C2SiTi3 MAX phase, Ti-site Zr (Zr_Ti) (3-fold site), site fraction 1/24 | r²SCAN | cell length a 3.080 angstrom | unit-cell edge length c 17.74 angstrom | mean dopant–neighbour distance over the 3 closest atoms 2.219 angstrom | ΔV/V (per-atom volumes) 1.173 %
Ba2Br2FH in P-4m2, tetragonal, Br-site Cl (Cl_Br), site fraction 1/8 | r²SCAN | cell length a 4.520 angstrom | unit-cell edge length c 7.376 angstrom | mean dopant–neighbour distance over the 9 closest atoms 3.365 angstrom | ΔV/V (per-atom volumes) -1.008 %
IrSn2, (311)-oriented film, ~8 Å thick | PBEsol | cell length a 4.489 angstrom | lattice constant b 14.89 angstrom | average nearest-neighbor distance 2.643 angstrom | separation of the outermost nuclei along the surface normal 6.588 angstrom
CsFO7P2Si in P21, monoclinic, Si-site Ga (Ga_Si), site fraction 1/4 | r²SCAN | cell length a 4.628 angstrom | lattice constant b 8.122 angstrom | unit-cell edge length c 9.711 angstrom | mean dopant–neighbour distance over the 6 closest atoms 1.939 angstrom | ΔV/V (per-atom volumes) 2.611 %
C3HfSi2 in P3m1, trigonal, Si-site Al (Al_Si) (site 4 of 4), 6.25% Al doping | r²SCAN | cell length a 3.236 angstrom | unit-cell edge length c 16.18 angstrom | mean dopant–neighbour distance over the 4 closest atoms 2.030 angstrom | ΔV/V (per-atom volumes) 0.804 %
HfN8Ti7 in C2/m, monoclinic, N-site O (O_N) (site 2 of 4), 6.25% O doping | r²SCAN | cell length a 19.84 angstrom | lattice constant b 3.032 angstrom | unit-cell edge length c 5.251 angstrom | mean dopant–neighbour distance over the 6 closest atoms 2.230 angstrom | ΔV/V (per-atom volumes) 0.189 %
IrNiSe4 in C2/m, monoclinic | r²SCAN+D3(BJ) | cell length a 11.79 angstrom | lattice constant b 3.625 angstrom | unit-cell edge length c 6.264 angstrom
GaIn2Se3 in C2/m, monoclinic | r²SCAN+D3(BJ) | cell length a 11.23 angstrom | lattice constant b 3.973 angstrom | unit-cell edge length c 14.88 angstrom
Ta5Ti3C8 in C222, Mg substituting for Ti (site 2 of 2), 1 in 6 | r²SCAN | cell length a 6.254 angstrom | lattice constant b 8.853 angstrom | unit-cell edge length c 6.254 angstrom | mean dopant–neighbour distance over the 6 closest atoms 2.245 angstrom | ΔV/V (per-atom volumes) 0.532 %
Ge5Te6 in C2/m, Sb substituting for Ge (site 1 of 3), 1 in 15 | r²SCAN | cell length a 7.195 angstrom | lattice constant b 12.68 angstrom | unit-cell edge length c 7.177 angstrom | mean dopant–neighbour distance over the 6 closest atoms 3.037 angstrom | ΔV/V (per-atom volumes) 1.937 %
NbO4V in C2/m, monoclinic | HSE06 | cell length a 12.55 angstrom | lattice constant b 3.815 angstrom | unit-cell edge length c 6.675 angstrom | volumetric mass density 4.532 g cm⁻³ | average nearest-neighbor distance 1.888 angstrom | angle β between the conventional lattice vectors a and c 107.7 degrees
In2Ga2Al3As7 in Cm, P substituting for As (site 3 of 4), 1 in 14 | r²SCAN | cell length a 7.070 angstrom | lattice constant b 28.62 angstrom | unit-cell edge length c 4.086 angstrom | mean dopant–neighbour distance over the 4 closest atoms 2.462 angstrom | ΔV/V (per-atom volumes) -0.773 %